A neutral As vacancy (site 3 of 3) in InGa5As3Sb3 (space group Pmm2) (24-atom cell, from the pure elements) was studied in MS0 (remark: doubtful: it includes the strain energy of another functional's geometry), where its ΔEf equals 3.16 eV.
Si substituting for Ga (site 1 of 4) in Ga4AlP3As2 (space group R3m) (1 in 16) was studied in SCAN+rVV10 (remark: doubtful: it includes the strain energy of another functional's geometry), where its substitutional energy equals 1.47 eV.
Co4PdPt5Ni2 (space group P1) was studied in hybrid DFT (HSE06) (remark: doubtful: it includes the strain energy of another functional's geometry), where its formation energy equals -0.32 eV per atom.
The (100) surface of monoclinic Hg₅S₃Se₂ (space group C2, monoclinic) (film 18.9 angstroms in thickness) was studied in hybrid DFT (HSE06), where its VBM depth below vacuum equals 6.21 eV.